Computed values

single Pd impurity on a subsurface Co site 4.0 Å deep in ferromagnetic Co(0001) by rev-vdW-DF2 => z(Pd) − z(top atoms of clean surface) -3.92 Å, off-center displacement of Pd 0.05 Å, Pd–Co nearest-neighbour distance 2.51 Å, QTAIM charge of Pd -0.44 e, change in the slab's total magnetization -0.9 Bohr magnetons, maximum host-atom displacement 0.09 Å